DFT results

Task: estimate the GGA-PBEsol result for NiCdGa4Bi4 [C222] (at 4.5 GPa).
Answer: calculated energy band gap 0.00 eV

Task: estimate the PBE+D3(BJ) result for TiReSe$_4$ [P-6m2, #187].
Answer: N(E) within ~0.2 eV of E$_F$ 0.636 states/eV per atom, spin polarization near E$_F$ 30.28 % and largest atomic spin magnetic moment 0.396 Bohr magnetons